compound  case  functional  remark  zero-field splitting D (spin-spin part only) [MHz]  size of the zero-field splitting E (spin-spin part only) [MHz]
silicon  Liᵢ-Va_{Si} associate, charge q = +1, electron spin 1, symmetry ≈ C_3v  PBEsol on HSE06 geometries  such values missed their lab check; not corrected for spin contamination  607  0.00
monoclinic hafnium oxide  Ca_{Hf}-C_{O} associate, spin-1 defect with charge 0, at the oxygen site surrounded by 3 hafnium atoms at an average of 2.08 Å, symmetry close to C1  PBEsol on HSE06 geometries  such values missed their lab check; not corrected for spin contamination; values under 150 MHz may be the supercell's  13908  127
c-boron nitride  Mg_{B}, charge q = +1, electron spin 1, symmetry ≈ C_3v  HSE  such values missed their lab check; probably depends on the cell's size; not corrected for spin contamination  1631  0.00